Q: What does rev-vdW-DF2//r²SCAN+rVV10 give for the reaction [C6H6N]* + Ru(tmm)(CO)3 → [C6H6N]Ru(tmm)(CO)2* + CO (Ru(tmm)(CO)3 = tricarbonyl(trimethylenemethane)ruthenium) at a full inhibitor layer of aniline (bound by aniline → C6H6N* + ½ H2; 3.0 per nm²), less one molecule per cell, on bare Rh(111) (0.99 nm² cell) (remark: not checked against measurements; from a constrained structure, not a true saddle; its electronic state is in doubt; r2SCAN+rVV10's magnetism here may be an artefact)?
A: The E_TS relative to the separated reactants is -0.15 eV and the energy barrier with respect to the adsorbed state is 0.50 eV.

Q: What does transition-state theory on rev-vdW-DF2//r²SCAN+rVV10 give for the reaction Hf(NMe2)4 → C8H23HfN4* + H* (by C-H scission; Hf(NMe2)4 = tetrakis(dimethylamido)hafnium) at a full inhibitor layer of butylphosphonic acid (bound by BuPO3H2 → PC4H10O3* + ½ H2; 5.4 per nm²) on Co(0001) (clean surface) (surface cell area 1.47 nm², p = 10 Pa) (remark: not checked against measurements; a surface atom is drawn up, over an unknown barrier; from a constrained structure, not a true saddle; with estimated vibrations)?
A: The log10 of the surface reaction rate constant relative to the adsorbed state, k in s⁻¹, T = 250 °C is -57.0.

Q: What does RPBE//r²SCAN+rVV10 give for the reaction MoF5* + H2 → MoHF4* + HF on TiN(111) covered by a full O layer sitting where the next N layer would be, one-third H-terminated, with the O-MoF5* formed by O-H* + MoF6 → O-MoF5* + HF (0.93 nm² surface unit cell) (remark: not checked against measurements)?
A: The energy barrier with respect to the adsorbed state is 1.61 eV, the E_TS relative to the separated reactants is 1.60 eV, the reaction energy to the adsorbed products, relative to the separated reactants is 0.86 eV, the ΔE, separated reactants → separated products is 0.85 eV and the ΔE_des (gaseous product) is -0.01 eV.

Q: What does transition-state theory on HSE06-D3(BJ)//r²SCAN+rVV10 give for bis(cyclopentadienyl)ruthenium adsorbed on Si(100)-(2×1), with one NH2 and one H on each dimer, and every NH2 on the same side of the row (1.18 nm² cell) (remark: not checked against measurements)?
A: The Arrhenius activation energy of molecular desorption at 250 °C is 0.61 eV, the log10(k_des/s⁻¹) for molecular desorption at 150 °C is 9.2, the log10(k_des/s⁻¹) for molecular desorption at 250 °C is 10.6, the log10(k_des/s⁻¹) for molecular desorption at 350 °C is 11.6 and the log10(k_des/s⁻¹) for molecular desorption at 450 °C is 12.2.

Q: What does transition-state theory on r²SCAN+rVV10 give for the reaction [C4H9S]* + CoCp2 → C5H5* + [C4H9S]Co(C5H5) (CoCp2 = bis(cyclopentadienyl)cobalt) at a full inhibitor layer of butanethiol (bound by BuSH → C4H9S* + ½ H2; 5.7 per nm²), less one molecule per cell, on Ru(0001) (clean surface) (surface cell area 1.57 nm², p = 10 Pa) (remark: not checked against measurements; from a constrained structure, not a true saddle; the true top may be higher; with estimated vibrations)?
A: The lg(A/s⁻¹) for the forward reaction of the adsorbed reactant, T = 250 °C is 11.7 and the log10 of the surface reaction rate constant relative to the adsorbed state, k in s⁻¹, T = 250 °C is -5.8.

Q: What does ωB97M-V//r²SCAN+rVV10 give for the reaction Ru(EtCp)2 → Ru(EtCp)* + EtCp* (opening one of the surface's Si-N bonds; Ru(EtCp)2 = bis(ethylcyclopentadienyl)ruthenium) on amorphous Si3N4 bearing 4.3 fluorine atoms and 4.3 NH groups per square nanometer (1.16 nm² surface unit cell) (remark: r2SCAN+rVV10 missed its lab check on barriers; crowded by its periodic images; its edge-sharing tetrahedra may be unusually reactive; one patch of a glass that a learned potential made; the slab has a lower form)?
A: The energy barrier with respect to the adsorbed state is 3.15 eV.

Task: estimate the transition-state theory on HSE06-D3(BJ)//r²SCAN+rVV10 result for the reaction MoO2(acac)* + H2 → MoHO(OH)(acac)* on amorphous Ta2O5 surface with an OH density of 4.7 nm⁻² and chemisorbed O-MoO2(acac)* formed when MoO2(acac)2 reacts at O-H* and releases Hacac (surface cell area 1.27 nm², p = 10 Pa) (remark: not checked against measurements; one patch of a glass that a learned potential made; the precursor's own reaction is doubtful; the product can fall back, so it assumes a further step that takes 1 s; the reference surface relaxed to a lower form; the slab has a lower form; with estimated vibrations).
Answer: base-10 logarithm of the per-site net rate in s⁻¹ at 150 °C, assuming no competing reactions -21.1, base-10 logarithm of the per-site net rate in s⁻¹ at 250 °C, assuming no competing reactions -19.2, base-10 logarithm of the per-site net rate in s⁻¹ at 350 °C, assuming no competing reactions -18.0 and base-10 logarithm of the per-site net rate in s⁻¹ at 450 °C, assuming no competing reactions -17.0

Task: estimate the transition-state theory on rev-vdW-DF2//r²SCAN+rVV10 result for the reaction [C6H6N]* + HfCpCl3 → Cl* + [C6H6N]Hf(C5H5)Cl2 (HfCpCl3 = trichloro(cyclopentadienyl)hafnium) at a full inhibitor layer of aniline (bound by aniline + OH* → C6H6N* + H2O; 4.2 per nm²), less one molecule per cell, on amorphous HfO2 with 6.7 OH per nm² (1.19 nm² cell, gas at 10 Pa) (remark: not checked against measurements; from a constrained structure, not a true saddle; one patch of a glass that a learned potential made; with estimated vibrations).
Answer: base-10 logarithm of the per-site net rate in s⁻¹ at 150 °C, assuming no competing reactions -5.6, base-10 logarithm of the per-site net rate in s⁻¹ at 250 °C, assuming no competing reactions -4.9 and base-10 logarithm of the per-site net rate in s⁻¹ at 350 °C, assuming no competing reactions -4.4

Task: estimate the transition-state theory on optB88-vdW//r²SCAN+rVV10 result for the reaction O-H* + MoO2Br2 → O-MoO2Br* + HBr on model Ru native oxide: disordered RuO2 overlayer on Ru(0001), 3.8 OH per nm² (surface cell area 1.57 nm², p = 10 Pa) (remark: r2SCAN+rVV10 missed its lab check on sticking probabilities; its electronic state is in doubt; one patch of a glass that a learned potential made).
Answer: log10 of the reaction probability per impingement at T = 250 °C 0.0

Q: What does HSE06-D3(BJ)//r²SCAN+rVV10 give for the reaction O-H* + InMe3 → O-InMe2* + CH4 (InMe3 = trimethylindium) at a full inhibitor layer of (dimethylamino)trimethylsilane (bound by SiMe3(NMe2) + H* → SiC3H9* + C2H7N; 2.7 per nm²) on amorphous Al2O3 with 7.2 OH/nm² (1.11 nm² surface unit cell) (remark: not checked against measurements; one patch of a glass that a learned potential made; the slab has a lower form)?
A: The reaction energy to the adsorbed products, relative to the separated reactants is -2.08 eV.

Task: estimate the rev-vdW-DF2//r²SCAN+rVV10 result for the reaction Ge-H* + MoCl5 → Ge-MoCl4* + HCl at a full inhibitor layer of (dimethylamino)trimethylsilane (bound by SiMe3(NMe2) + H* → SiC3H9* + C2H7N; 3.3 per nm²), less one molecule per cell, on Si0.5Ge0.5(100) carrying OH on the Si and H on the Ge of each dimer, alternately on either side of the row (1.22 nm² surface unit cell) (remark: not checked against measurements; one random arrangement of the alloy).
Answer: ΔE, separated reactants → separated products -0.04 eV

Q: What does HSE06-D3(BJ)//r²SCAN+rVV10 give for the reaction Mo(PhEt)2 → Mo(PhEt)* + PhEt (Mo(PhEt)2 = bis(ethylbenzene)molybdenum) on 4H-SiC(0001), with one OH on each top Si atom (0.98 nm² cell) (remark: r2SCAN+rVV10 missed its lab check on barriers; a lower path may exist; an electron probably moves on adsorption; crowded by its periodic images; on the hexagonally stacked one of this polytype's two terraces; the path was followed in a higher electronic state; the saddle covers only part of the step; the saddle may be that of another motion)?
A: The energy barrier with respect to the adsorbed state is 2.32 eV.